{"formula": "a-Si2N2O (NH2: 1.7 nm⁻², OH: 3.4 nm⁻², NH: 3.4 nm⁻²)", "case": "reaction PH3 → PH2* + H* (with the H going to the surface's N or O, opening one of the surface's Si-N bonds), 1.18 nm² surface unit cell", "xc": "HSE06-D3(BJ)//r2SCAN+rVV10", "remark": "not checked against measurements; its edge-sharing tetrahedra may be unusually reactive; one patch of a glass that a learned potential made; the slab has a lower form", "E(adsorbed products) − E(separated reactants) [eV]": 0.08}
{"formula": "reaction IrCp(CO)2* → Ir(cyclo[CCHCHCHCH])(CO)2* + H* on Ir(111)", "xc": "RPBE//rev-vdW-DF2", "remark": "this method puts whole depositions too far uphill", "ΔE_rxn (species adsorbed separately) [eV]": -0.31}
{"formula": "amorphous HfO2 film surface with an areal OH density of 6.7/nm²", "case": "reaction [C4H10O3P]* + Ru(tmm)(CO)3 → [C4H10O3P]Ru(tmm)(CO)2* + CO (Ru(tmm)(CO)3 = tricarbonyl(trimethylenemethane)ruthenium) at a full inhibitor layer of butylphosphonic acid (bound by BuPO3H2 + OH* → PC4H10O3* + H2O; 3.3 per nm²), less one molecule per cell,, 1.19 nm² surface unit cell", "xc": "HSE06-D3(BJ)//r2SCAN+rVV10", "remark": "not checked against measurements; one patch of a glass that a learned potential made; the separated products may be too high", "overall energy change of reaction from isolated reactants to isolated products [eV]": 0.73}
{"formula": "surface reaction Co(CH3N(CH2)CH2CH2N(CH3)CH3)(ads) → Co(ads) + CH3N(CH2)CH2CH2N(CH3)CH3(ads) on CoAl(110), Al/Co-terminated", "xc": "RPBE//rev-vdW-DF2", "remark": "this method puts whole depositions too far uphill; may include the slab's own magnetism; the program warned about an electronic state", "ΔE_rxn (species adsorbed separately) [eV]": 0.57}
{"formula": "bare W(110)", "case": "reaction MoOF4 → MoF4* + O*, 1.13 nm² cell", "xc": "r2SCAN+rVV10", "remark": "not checked against measurements; a structure isn't fully relaxed", "E(adsorbed products) − E(separated reactants) [eV]": -5.11}
{"formula": "SiI3CH3* decomposition to SiI2CH3* + I* on the Si termination of C49-TiSi2(021) in the a < c < b cell setting", "xc": "r2SCAN+rVV10//rev-vdW-DF2", "remark": "not checked against measurements", "ΔE_rxn (species adsorbed separately) [eV]": -1.63}
{"formula": "RuH2(ads) → RuH(ads) + H(ads) on the Ru(0001) surface", "xc": "optB88-vdW//rev-vdW-DF2", "remark": "this method puts whole depositions too far uphill", "ΔE_rxn (species adsorbed separately) [eV]": -0.11}
{"formula": "CH3CHO* → CH3CO* + H* on the Al-terminated RuAl(100) surface", "xc": "optB88-vdW//rev-vdW-DF2", "remark": "not checked against measurements", "ΔE_rxn (species adsorbed separately) [eV]": 0.36}
{"formula": "dissociation of adsorbed cyclo[C(CH2CH3)(SiH3)CHCHCHCH] into adsorbed EtCp and SiH3 on the Si-terminated (111) surface of CoSi2", "xc": "RPBE//rev-vdW-DF2", "remark": "not checked against measurements", "ΔE_rxn (species adsorbed separately) [eV]": -0.73}
{"formula": "CHCHCO(ads) → CCHCO(ads) + H(ads) on the Ni(111) surface", "xc": "optB88-vdW//rev-vdW-DF2", "remark": "not checked against measurements", "ΔE_rxn (species adsorbed separately) [eV]": 0.11}
{"formula": "the reaction Mo(cyclo[CCHCHCHCH])(CH2CHCH2)(CO)2* → Mo(CH2CHCH2)(CO)2* + cyclo[CCHCHCHCH]* on Mo(110)", "xc": "RPBE//rev-vdW-DF2", "remark": "this method puts whole depositions too far uphill", "ΔE_rxn (species adsorbed separately) [eV]": -0.09}
{"formula": "the reaction Al(N(CH3)2)3Br* → Al(N(CH3)2)3* + Br* on Al/Sc-terminated Al3Sc(111)", "xc": "r2SCAN+rVV10//rev-vdW-DF2", "remark": "this method puts whole depositions too far uphill", "ΔE_rxn (species adsorbed separately) [eV]": -0.12}
{"formula": "dissociation of adsorbed CH3CH2CH2CH3 into adsorbed CH3CH2CH2CH2 and H on Mo/Si-terminated tetragonal MoSi2(110)", "xc": "optB88-vdW//rev-vdW-DF2", "remark": "not checked against measurements", "ΔE_rxn (species adsorbed separately) [eV]": 0.26}
{"formula": "pristine (100) surface of TiN", "case": "reaction Mo(MeCp)(CO)2(NO) → O* + C8H7MoNO2* (Mo(MeCp)(CO)2(NO) = dicarbonyl(methylcyclopentadienyl)(nitrosyl)molybdenum), 1.16 nm² surface unit cell", "xc": "rev-vdW-DF2//r2SCAN+rVV10", "remark": "not checked against measurements", "annealed-surface reaction energy, separated reactants to adsorbed products [eV]": -3.53}
{"formula": "amorphous HfAl2O5", "case": "reaction Al-O + NH3 → Al-NH2 + H-O of one molecule with one Al-O bond, lowest found in a search over such bonds", "xc": "PBE0-D3(BJ) on r2SCAN+rVV10 geometries", "remark": "the same calculation in r2SCAN+rVV10 missed its lab check on reaction energies; a learned potential made the glass; the search is unsure in glasses with a metal; includes a lasting rearrangement of the glass", "reaction energy ΔE referenced to the isolated molecule and the bare glass, negative if favorable [eV]": -0.17}
{"formula": "amorphous Al2O3 film surface with an areal OH density of 7.2/nm²", "case": "reaction O-H* + Si3H8 → O-SiH2(SiH3)* + SiH4, 1.11 nm² surface unit cell", "xc": "optB88-vdW//r2SCAN+rVV10", "remark": "not checked against measurements; one patch of a glass that a learned potential made; other bonds change too; the slab has a lower form", "E(adsorbed products) − E(separated reactants) [eV]": -1.83, "overall energy change of reaction from isolated reactants to isolated products [eV]": -1.42, "energy required to desorb the gaseous product [eV]": 0.42}
{"formula": "reaction of AlI* with H* forming Al* and HI* on Al/Rh-terminated RhAl(110)", "xc": "RPBE//rev-vdW-DF2", "remark": "this method puts whole depositions too far uphill", "ΔE_rxn (species adsorbed separately) [eV]": 2.15}
{"formula": "decomposition of surface-bound SiH2OH to SiHOH* and H* on Ru/Si-terminated CsCl-type RuSi (110)", "xc": "r2SCAN+rVV10//rev-vdW-DF2", "remark": "not checked against measurements", "ΔE_rxn (species adsorbed separately) [eV]": 0.17}
{"formula": "the reaction SiH3Cl* → SiH3* + Cl* on Si-terminated Mo5Si3(110)", "xc": "RPBE//rev-vdW-DF2", "remark": "not checked against measurements", "ΔE_rxn (species adsorbed separately) [eV]": -0.72}
{"formula": "bare copper(111)", "case": "reaction Ru(EtCp)(NC4H4) → Ru(EtCp)* + NC4H4* (Ru(EtCp)(NC4H4) = (ethylcyclopentadienyl)(pyrrolyl)ruthenium), 0.88 nm² surface unit cell", "xc": "rev-vdW-DF2//r2SCAN+rVV10", "remark": "not checked against measurements", "E(adsorbed products) − E(separated reactants) [eV]": -0.68}
{"formula": "silicon-rich hydrogenated amorphous silicon nitride (SiN:H) with 13% H (modelled as Si52N56H16)", "case": "reaction Si-Si + HF → Si-F + H-Si of one molecule with one Si-Si bond, at one 2.34 Å bond picked as typical, with the attacked Si bonded to 3 N and 1 Si, and the leaving Si to 3 N and 1 Si at angles of 94°, 101° and 129° to the bond", "xc": "r2SCAN on r2SCAN+rVV10 geometries", "remark": "the same calculation in r2SCAN+rVV10 missed its lab check on reaction energies; the glass is a bond-switching model; other bonds change too", "reaction energy ΔE referenced to the isolated molecule and the bare glass, negative if favorable [eV]": -0.41}
{"formula": "GaAs(110), with one OH on each top Ga and one H on each top As", "case": "etch step *Ga + *OH + HBr(g) → *Ga-Br + H2O(g) (HBr turning OH into H2O), surface unit cell of 1.35 nm²", "xc": "RPBE//r2SCAN+rVV10", "remark": "not checked against measurements; the surface is metastable, as it has a lower form", "ΔEr from isolated reactants to desorbed products [eV]": -0.78, "reaction energy from the separated reactants to the adsorbed products, before desorption [eV]": -0.93, "ΔE_des of the gaseous product [eV]": 0.15}
{"formula": "Ir(CH2CHCH2)(ads) → Ir(ads) + CH2CHCH2(ads) on IrSi(011) (Si termination, axis order b < a < c)", "xc": "optB88-vdW//rev-vdW-DF2", "remark": "this method puts whole depositions too far uphill", "ΔE_rxn (species adsorbed separately) [eV]": 0.67}
{"formula": "methylated a-SiO2 representing SiOCH, with surface densities of 2.8 nm⁻² for Si-CH3 and 1.4 nm⁻² for OH", "case": "reaction O-H* + Hf(NO3)4 → O-Hf(NO3)3* + HNO3, 1.45 nm² surface unit cell", "xc": "optB88-vdW//r2SCAN+rVV10", "remark": "not checked against measurements; one patch of a glass that a learned potential made; other bonds change too; the product isn't quite the equation's; the slab may have a lower form", "overall energy change of reaction from isolated reactants to isolated products [eV]": -0.37}
{"formula": "CHCHO(ads) → C2H2(ads) + O(ads) on the Co(0001) surface", "xc": "RPBE//rev-vdW-DF2", "remark": "not checked against measurements", "ΔE_rxn (species adsorbed separately) [eV]": -0.93}
{"formula": "AlHBr2* ⟶ AlBr2* + H* at the Al-terminated (110) facet of γ-phase TiAl", "xc": "r2SCAN+rVV10//rev-vdW-DF2", "remark": "this method puts whole depositions too far uphill; the slab's lower magnetic state isn't used", "ΔE_rxn (species adsorbed separately) [eV]": -0.48}
{"formula": "amorphous SiBCN containing 8 atomic percent hydrogen (modeled as Si28B24N54C8H10)", "case": "reaction Si-N + H2O → Si-OH + H-N of one molecule with one Si-N bond, for one 1.86 Å bond between the attacked Si (bound to 3 N, 1 C) and the leaving N (bound to 3 Si, at 107° and 119° to the bond), selected for a low-energy transition state", "xc": "rev-vdW-DF2 on r2SCAN+rVV10 geometries", "remark": "the same calculation in r2SCAN+rVV10 missed its lab check on reaction energies; the glass is a bond-switching model; this glass's gap and easiest reactions may be those of defects", "reaction energy ΔE referenced to the isolated molecule and the bare glass, negative if favorable [eV]": -1.55}
{"formula": "elementary step Mo(NH)Br2* + H* → Mo(NH)Br* + HBr* on β-Mo2N(001) with mixed Mo/N termination", "xc": "r2SCAN+rVV10//rev-vdW-DF2", "remark": "this method puts whole depositions too far uphill", "ΔE_rxn (species adsorbed separately) [eV]": 1.83}
{"formula": "dissociation of adsorbed CH3CH2CH3 into CH3CH2CH2* and H* on Al-terminated θ-CuAl2(001)", "xc": "optB88-vdW//rev-vdW-DF2", "remark": "not checked against measurements", "ΔE_rxn (species adsorbed separately) [eV]": 0.21}
{"formula": "dimerized Si0.5Ge0.5(100)-(2×1) with all dimer atoms singly capped by fluorine", "case": "etch step (*Si)2SiF2 → the surface without it + SiF2(g) (SiF2 leaving; once the site has reacted with 1 F2), Si site with initial bond lengths Si–F 1.59 and 1.59 Å, Si–Si 2.34 and 2.34 Å, cleavage of the 2.34 Å bond, 1.22 nm² surface cell", "xc": "HSE06-D3(BJ)//r2SCAN+rVV10", "remark": "r2SCAN+rVV10 missed its lab check on desorption; one random arrangement of the alloy", "reaction energy to separated products [eV]": 3.34}
{"formula": "amorphous HfSiO4", "case": "reaction Hf-O + H2O → Hf-OH + H-O of one molecule with one Hf-O bond, at one 1.87 Å bond picked for a low product, with the attacked Hf bonded to 6 O, and the leaving O to 2 Hf at an angle of 149° to the bond", "xc": "r2SCAN on r2SCAN+rVV10 geometries", "remark": "the same calculation in r2SCAN+rVV10 missed its lab check on reaction energies; a learned potential made the glass; other bonds change too; the search is unsure in glasses with a metal; the molecule splits at another bond first; the attacked bond doesn't fully break", "reaction energy ΔE referenced to the isolated molecule and the bare glass, negative if favorable [eV]": -1.53}
{"formula": "organosilicate glass (SiCOH) with two methyl groups to three Si (modelled as Si27C18O45H54)", "case": "reaction Si-CH3 + HBr → Si-Br + CH4 of one molecule with one Si-CH3 bond, at one 1.83 Å bond picked as typical, with the attacked Si bonded to 3 O and 1 C, and the leaving C to 3 H and 1 Si at angles of 109°, 110° and 113° to the bond", "xc": "r2SCAN on r2SCAN+rVV10 geometries", "remark": "the same calculation in r2SCAN+rVV10 missed its lab check on reaction energies; the glass is a bond-switching model", "reaction energy E_rxn (w.r.t. the isolated molecule and bare glass, by-product outgassed, negative if downhill) [eV]": -0.90}